Computed values

[r²SCAN] low-density amorphous structure of InGaZnO4 at 4.75 grams per cubic centimetre, O atom (bonded to 2 In and 1 Ga at 1.91 to 2.14 Å), pristine structure from quench run 2 (remark: such values missed their lab check; a learned potential made the glass): quadrupole coupling C_Q of ¹⁷O = 4.20 MHz, field-gradient asymmetry η = 0.62